Calculated properties

Compound; Space group; Case; Theory; Remark; Result
monoclinic Ba4O3F2; #12; -; DFT-r2SCAN; -; "mean onsite force constant of the barium atoms 98 N/m; mean onsite force constant of the oxygen atoms 66 N/m; mean onsite force constant of the fluorine atoms 50 N/m"
Cu6GeWS8; P63mc; at 300 K; DFT-r2SCAN; -; "cubic force at classical thermal amplitudes (% of harmonic) 20; % of heat-carrying phonon scattering from 4ph processes 11; wave-like tunneling share of κL in percent 2"
AgBO2; Cc; -; r2SCAN + spin-orbit coupling; -; "undoped Seebeck coefficient along the best-conducting direction at 900 K 422 uV/K; intrinsic Seebeck coefficient along the second most conductive axis at 900 K -410 uV/K; zero-doping Seebeck coefficient at 900 K in the third most conductive principal direction -1057 uV/K"
Ge3Te2Se; C2/m; holes; r2SCAN + spin-orbit coupling; The undoped crystal's own electrons and holes change the coefficient by 10 μV/K or more up to 10¹⁸ per cm³ at 300 K, up to 10¹⁹ at 600 K and up to 10²⁰ at 900 K, and the second set's often at heavier doping and lower temperature too. Those values hang on the gap, and on giving electrons and holes the same relaxation time. r2SCAN usually makes a gap too narrow. HSE06 gives these bands a gap of 0.31 eV; "maximum power factor divided by relaxation time at 300 K 40 ×10¹⁰ W/(m K² s); maximum power factor divided by relaxation time at 600 K 98 ×10¹⁰ W/(m K² s); maximum power factor divided by relaxation time at 900 K 150 ×10¹⁰ W/(m K² s)"
monoclinic ordered SnTe0.5Se1.5; #6; -; r2SCAN+rVV10; without LO-TO splitting; top zone-centre optical mode 234 cm^-1
monoclinic BaGd2Si3O10; #11; -; r2SCAN and HSE06; -; ωLO,max 1077 cm^-1
tetragonal MgAl2Te4; #121; T = 300 K; r2SCAN+rVV10; -; "lattice thermal conductivity along the a axis within a single 100 nm grain 5.7 W/(m K); b-axis lattice thermal conductivity of a single 100 nm grain 5.7 W/(m K); intragrain lattice thermal conductivity along c for a grain size of 100 nm 2.0 W/(m K)"
MgHgTe2; P3m1; -; r2SCAN+rVV10; -; "mean onsite force constant of the magnesium atoms 78 N/m; mean onsite force constant of the mercury atoms 62 N/m; mean onsite force constant of the tellurium atoms 97 N/m"
perovskite LiEuH3; -; -; DFT-r2SCAN; -; "square root of the per-axis mean-square displacement (MSD) of Li at 0 K 0.079 Å; square root of the per-axis mean-square displacement (MSD) of Eu at 0 K 0.038 Å; square root of the per-axis mean-square displacement (MSD) of H at 0 K 0.151 Å"
rhombohedral BaNi2(PO4)2; #148; T = 300 K; r2SCAN+U; -; "frequency at 50% cumulative lattice thermal conductivity 67 cm^-1; frequency at 90% cumulative lattice thermal conductivity 215 cm^-1"
trigonal ordered MoSe0.5S1.5; #156; T = 300 K; r2SCAN+rVV10; -; "v_median of heat carriers along the axis of largest κ 3.0 km/s; median phonon lifetime (heat-carrying modes, κ_max direction) 34 ps"
hexagonal rubidium arsenide; #194; -; r2SCAN+rVV10 and r2SCAN; -; mean ε∞ 6.83